## gas-phase dissociative electron attachment e⁻ + SiH2Ph → SiHPh⁻ + H
CCSD(T)//ωB97X-D3(BJ) results
remark: not checked against measurements
thermodynamic threshold (T = 0 K): 1.65 eV

## the aqueous cleavage of the In-P bond of In(OH)2(H2O)-PH2 (a cluster model of InP) by OH⁻, 3 further explicit waters, etchant at 1 mol/L, hydrolysis
ωB97M-V/C-PCM//B3LYP-D4 results
remark: this method missed its lab check; the change with temperature is unreliable; the metal has fewer neighbors than in many solids, so may react far more easily than its film; the metal may hold too few waters; ωB97M-V's barriers on metals are below measured ones
log10 of the pseudo-first-order Eyring rate constant per bond in s⁻¹ at 80 °C and 1 mol/L etchant: -5.8